| Crystal | Case | Method | Remark | Result |
|---|---|---|---|---|
| amorphous SiO2 with 4.1 OH per nm² | H2 adsorbed on a full inhibitor layer of pivalic acid (bound by tBuCOOH + OH* → C5H9O2* + H2O; 2.8 per nm²), 1.45 nm² cell | transition-state theory on r2SCAN+rVV10 | this method missed its lab check on layers' densities and losses; one patch of a glass that a learned potential made; the slab has a lower form | activation energy for molecular desorption from the Arrhenius equation at 250 °C 0.01 eV; log10 of the prefactor of molecular desorption in s⁻¹ at 250 °C 12.7; decadic logarithm of the molecular desorption rate constant in s⁻¹ at 150 °C 12.5; decadic logarithm of the molecular desorption rate constant in s⁻¹ at 250 °C 12.5; decadic logarithm of the molecular desorption rate constant in s⁻¹ at 350 °C 12.5; decadic logarithm of the molecular desorption rate constant in s⁻¹ at 450 °C 12.5 |
| amorphous Si3N4 with 4.3×10¹⁴ cm⁻² NH2 and 4.3×10¹⁴ cm⁻² NH | Mo(CO)6 adsorbed on a full inhibitor layer of benzotriazole (bound by benzotriazole + NH2* → C6H4N3* + NH3; 3.4 per nm²), less one molecule per cell,, 1.16 nm² cell | transition-state theory on optB88-vdW//r2SCAN+rVV10 | not checked against measurements; one patch of a glass that a learned potential made; the slab has a lower form; with estimated vibrations | activation energy for molecular desorption from the Arrhenius equation at 250 °C 0.78 eV; decadic logarithm of the molecular desorption rate constant in s⁻¹ at 150 °C 7.1; decadic logarithm of the molecular desorption rate constant in s⁻¹ at 250 °C 8.9; decadic logarithm of the molecular desorption rate constant in s⁻¹ at 350 °C 10.1 |
| bare tungsten(110) | triethylaluminium adsorbed, 1.13 nm² cell | transition-state theory on rev-vdW-DF2//r2SCAN+rVV10 | this method missed its lab check on desorption; a lower, reacted state exists | activation energy for molecular desorption from the Arrhenius equation at 250 °C 2.26 eV; decadic logarithm of the molecular desorption rate constant in s⁻¹ at 150 °C -6.8; decadic logarithm of the molecular desorption rate constant in s⁻¹ at 250 °C -1.6; decadic logarithm of the molecular desorption rate constant in s⁻¹ at 350 °C 1.8; decadic logarithm of the molecular desorption rate constant in s⁻¹ at 450 °C 4.3 |